Calculated properties

LAK on r2SCAN geometries run on Br_S-doped cubic ZnS (F-43m) at 6.25% S-site occupancy (1.6×10^21 cm^-3), neutral dopants in a periodic supercell, undoped r2SCAN lattice parameters, without SOC (remark: not checked against measurements; the sampled k-points may miss some valleys) finished: Fermi level above the conduction band edge (undoped host with as many electrons in jellium) = 1.075 eV
optB88-vdW//rev-vdW-DF2 run on C2H5 adsorbed on Al/Ru-terminated RuAl(110) (remark: the same calculation in rev-vdW-DF2 missed its lab check) finished: formation energy (against CH4(g) and H2(g)) = 0.91 eV
HSE06-D3(BJ)//r2SCAN+rVV10 run on Ge(110), with one H on each top Ge atom, etch step (*Ge)(*GeH)GeBr2 + HBr(g) → (*Ge)GeBr3 + *GeH2 (HBr breaking the Ge-Ge chain bond; once the site has reacted with 1 HBr), 1.36 nm² cell (remark: not checked against measurements; other bonds change too) finished: reaction energy (from the separated reactants to the product) = 0.14 eV
HSE run on monoclinic HfO2, nearest-neighbor Zr_Hf–V_O pair, charge -1, spin 1/2, on the O site with 4 Hf at a mean 2.20 Å, about C1 symmetry, nucleus: Hf with 7 O at 2.05 to 2.26 Å, 3.41 Å from the atom with the most spin (remark: hardly checked against measurements for such a metal; the orbital term is left out, and may be large; the isotropic part lacks core polarization) finished: isotropic ¹⁷⁷Hf hyperfine coupling a = 7.76 MHz, axial ¹⁷⁷Hf hyperfine coupling b (A∥ = a + 2b) = -0.19 MHz
DD-r2SCAN run on cubic diamond (C), nearest-neighbor Sn_C–H_i pair, M_tot = 0 μ_B at q = +1, M_tot = 1 μ_B at q = 0 (remark: the pair isn't bound at some charges; other motions may carry the capture; the carrier moves to other atoms on the way, and a lower barrier may exist; one vibration describes it poorly; such barriers missed their lab check, and real ones can be far lower) finished: Marcus capture barrier (electron capture at charge +1) = 0.48 eV
r2SCAN+rVV10 + harmonic transition-state theory on rescaled rev-vdW-DF2 geometries and vibrations run on B diffusion into the Mo(111) surface, 1.9 × 10¹⁴ B atoms/cm², migration from the most favorable site no deeper than 2.15 Å to the most favorable one 2.15–4.3 Å deep (remark: not checked against measurements; a host atom moved far off its site) finished: log10 of the rate constant in s⁻¹ (200 °C) = -11.5, log10 of the rate constant in s⁻¹ (300 °C) = -7.3, log10 of the rate constant in s⁻¹ (400 °C) = -4.4
LDA on r2SCAN+rVV10 geometries run on a shorted capacitor of polar (Pca21) Hf0.5Zr0.5O2 (001) between W(110) electrodes, 8 cation planes thick, ordered alloy, bcc W strained to fit the film, abrupt single-domain model, polarization counted from cubic fluorite, with 1/2 O removed for each outermost cation at its top interface, polarized toward the top interface (remark: not checked against measurements) finished: out-of-plane electric field in the film (negative if it opposes the polarization) = -1.7 MV/cm
r2SCAN+rVV10 run on F/H-terminated GaN(10-10) (one F per surface Ga, one H per surface N), etch step *NH + HI(g) → I (on 1 Ga) + *NH-H (HI splitting its H-I bond), in-plane cell area of 0.99 nm² finished: length of the new N-H bond in the product = 1.02 Å
ωB97X-D3(BJ) run on the product complex of the gas-phase abstraction Ru(MeCp)2 + O → Ru(cyclo[C(CH2)CHCHCHCH])(MeCp) + OH, triplet finished: entropy at 298 K and 1 bar relative to the separated reactants = -96.0 J/(mol K), Ru-O distance (additional bond between the two reactants) = 1.92 Å, Ru-O Mayer bond order (additional bond between the two reactants) = 0.92, total Hirshfeld charge on the first reactant's atoms = 0.41 e, net spin population on the first reactant's atoms = 1.81
r2SCAN+rVV10 on rescaled rev-vdW-DF2 geometries run on outward diffusion of H at the Si-terminated TaSi2(10-12) surface, the most weakly bound atom of an adsorbed layer of 9.8 H atoms/nm² (10 per cell), with the others left on the surface, from its most stable site 2.15 to 4.3 Å deep to that up to 2.15 Å deep (remark: not checked against measurements; the saddle leads to a state with another adatom moved; not the effective barrier, as the route passes a lower minimum that would trap the atom) finished: energy of the saddle point relative to the starting site (without zero-point energy) = 0.62 eV
HISS run on W on Ga's site with added H near the interface of amorphous Al2O3 on amorphous InGaZnO4, 2.6 Å into the amorphous InGaZnO4 from interface 2 (remark: one site in one model; shallow levels aren't counted; includes a wider rearrangement of the stack; its depth differs with its charge) finished: stable charge across the gap of amorphous InGaZnO4 = 4 e
r2SCAN+rVV10 on r2SCAN geometries run on a-SiOₓ, x = 1.75, with a single Ni interstitial, in the 0 charge state, mean over the most stable site of each cell (remark: not checked against measurements; the glass is a bond-switching model) finished: solution energy (against bulk Ni) = 2.10 eV, solution energy (against a free Ni atom) = -2.75 eV
r2SCAN+rVV10 run on rock salt AlN with Be on 25% of the cation sites and Hf on 25% of the cation sites, stress-free, one quasi-random Al24Be12Hf12N48 cell (remark: this method missed its lab check) finished: energy relative to the wurtzite phase = 193.7 meV per formula unit
RPBE//rev-vdW-DF2 run on adsorbed SiHI2 on NiSi(111) (mixed Ni/Si termination, CO precoverage 8.6 nm⁻²), A = 1.16 nm² (remark: the same calculation in rev-vdW-DF2 missed its lab check on clean surfaces; the layer rearranges into a higher form than its reference, and a lower one may exist; an adsorbed state may be short-lived) finished: change in adsorption energy from the clean surface (positive if weaker) = 2.27 eV
RPBE on r2SCAN geometries run on RhAl in Pm-3m, Re migration by the vacancy mechanism, on Al's site, paired with a vacancy of Al (remark: not checked against measurements; activation energies built on it missed their lab check) finished: migration barrier (in all three dimensions) = 3.08 eV, top of the highest hop in which the guest moves (above the lowest guest-vacancy pair) = 3.08 eV
RPBE//r2SCAN+rVV10 run on (0001)-oriented beta-Si3N4 with surface concentrations of 6.0 NH2/nm2 and 6.0 NH/nm2, reaction N-Zr(NH2)(NMe2)2* + NH3 → N-Zr(NH2)2(NMe2)* + HNMe2 (co-reactant's ligand exchange; following N-H* + Zr(NMe2)4 → N-Zr(NMe2)3* + HNMe2 and then N-Zr(NMe2)3* + NH3 → N-Zr(NH2)(NMe2)2* + HNMe2; the grafted Zr is bonded to one NH and one NH2 of the surface), simulation cell of area 1.50 nm² (remark: r2SCAN+rVV10 missed its lab check on barriers) finished: activation barrier (from the adsorbed state) = 0.80 eV, transition-state energy (relative to the separated reactants) = 0.54 eV, reverse barrier (from the adsorbed products) = 0.52 eV, overall barrier (largest rise from any state to a later one, desorption included) = 0.80 eV
B3LYP-D4/C-PCM run on silicon cluster SiH2(SiH3)-H: Si-H cleavage by aqueous OH⁻ with N(CH3)4⁺, associative route in 1 M pre-associated etchant with 3 extra explicit solvent waters (remark: this method missed its lab check) finished: Gibbs energy rise at 25 °C (between the two points that set ωB97M-V's barrier) = 79.1 kJ/mol
rev-vdW-DF2 run on BOC(CF3)(CHC(CF3)(O)) adsorbed on Rh(100) finished: net Bader charge on the adsorbate = -0.62 e, work function change on adsorption (one adsorbate per 1.82 nm²) = 0.24 eV, highest harmonic wavenumber of the adsorbate = 3049 cm-1
PBEsol on HSE06 geometries run on wurtzite ZnO in P63mc, Ni on Zn's site, charge 0, spin 1, about Cs symmetry, nucleus: Zn with 4 O at 1.97 to 1.98 Å, 3.28 Å from the atom with the most spin, mean of 2 alike (remark: rough, as it's sensitive to the k-mesh; the isotropic part lacks core polarization) finished: isotropic ⁶⁷Zn hyperfine coupling a = -10.2 MHz, axial ⁶⁷Zn hyperfine coupling b (A∥ = a + 2b) = 0.28 MHz
PBEsol on rescaled r2SCAN geometries run on one additional F atom incorporated in an amorphous W4N matrix, averaged over cells, excluding ZPE (remark: not checked against measurements; a most stable site has a host atom moved to another place, and a lower one may have been missed; the glass itself settled at a site, which makes this unsure; a cell of the glass isn't fully settled; a learned potential made the glass) finished: solution energy at the most stable site (per atom, from F2 gas) = -2.06 eV
HSE run on interstitial H near the interface of ZrO2/SiO2 on Si(001), 1.3 Å into the amorphous SiO2 from interface 1, the upper (001) face of Si against SiO2, bonded to 1 O at charge +1, bonded to 1 Si at charge -1, Fermi level at the VBM of Si, against H2 molecules (remark: one site in one model; not checked against measurements) finished: formation energy (charge +1) = 0.69 eV
transition-state theory on HSE06-D3(BJ)//r2SCAN+rVV10 with a CCSD(T) cluster correction run on α-cristobalite SiO2 (101) slab, NH2 coverage 4.9 nm⁻², etch step (*O)3Si(NH2) + H2O(g) → (*O)3Si(OH) + NH3(g) (H2O replacing NH2), in-plane cell area of 1.63 nm² (remark: r2SCAN+rVV10 missed its lab check on barriers; the surface is metastable, as it has a lower form) finished: log10 of the rate of crossing the barrier in s⁻¹ (from the gas at 1 Torr, per free site, 25 °C) = -16.9, log10 of the rate of crossing the barrier in s⁻¹ (from the gas at 1 Torr, per free site, 250 °C) = -9.0, log10 of the rate of crossing the barrier in s⁻¹ (from the gas at 1 Torr, per free site, 600 °C) = -4.6, log10 of the rate constant of crossing the barrier in s⁻¹ (from the adsorbed state, 25 °C) = -14.1, log10 of the rate constant of crossing the barrier in s⁻¹ (from the adsorbed state, 250 °C) = -3.1, log10 of the rate constant of crossing the barrier in s⁻¹ (from the adsorbed state, 600 °C) = 2.8
rev-vdW-DF2 run on the reaction Ru(hfac)2(CO)2* + H* → Ru(hfac)(CO)2* + Hhfac* on Ru(0001) precovered with 5.0 H per nm², 1.59 nm² cell, Hhfac: hexafluoroacetylacetone (enol), hfac: hexafluoroacetylacetonate (remark: this method missed its lab check on clean surfaces' barriers; the layer rearranges into a higher form than its reference, and a lower one may exist; the search may have missed a lower arrangement of the layer; DFT didn't follow the whole path) finished: activation barrier from the separately adsorbed reactants = 1.03 eV
r2SCAN-D4//ωB97X-D3(BJ) run on the gas-phase protolysis YCp3 + N2H4 → Y(NH2NH)Cp2 + CpH (remark: the same calculation in ωB97M-V missed its lab check on activation energies; the saddle lies below the separated products) finished: activation enthalpy at 298 K (from separated reactants, singlet path) = 22.9 kJ/mol